DFT results

* C$_4$O$_3$Zr$_8$ (C2/m), germanium at the carbon position (site 3 of 3), on 1 of 8 sublattice sites: PBEsol DOS within ~0.4 eV of E$_F$ 0.359 states/eV per atom
* Nb3Si2 (P4/mbm), Ir substituting for Nb (6-fold site), 1 in 18: HSE06 DOS within ~0.4 eV of E$_F$ 0.395 states/eV per atom
* B$_6$Rh$_8$Sr$_3$ (Fmmm), neutral rhodium vacancy (site 2 of 3), supercell size: 34 atoms: PBEsol DOS within ~0.4 eV of E$_F$ 0.271 states/eV per atom
* CN$_5$NbTi$_5$ (P3m1), neutral carbon vacancy, supercell size: 48 atoms: HSE06 DOS within ~0.4 eV of E$_F$ 0.306 states/eV per atom
* Ta2NbO6 (P42/mnm), neutral Nb vacancy, 36-atom cell: WC DOS within ~0.4 eV of E$_F$ 0.221 states/eV per atom
* Li2PdSb (F-43m): PBEsol DOS within ~0.4 eV of E$_F$ 0.305 states/eV per atom
* Co$_5$Fe$_2$Ni$_3$ (P3m1), manganese at the iron position (next to 3 Co, 6 Fe and 3 Ni), x_Mn = 25%: HISS DOS within ~0.4 eV of E$_F$ 0.267 states/eV per atom, spin polarization near the Fermi level -26.89 %, total magnetic moment per cell 36.22 μ_B, highest spin magnetic moment among all atomic sites 3.705 μ_B
* NbV2C2 (R-3m), neutral C vacancy, 35-atom cell: r²SCAN+SOC DOS within ~0.4 eV of E$_F$ 0.480 states/eV per atom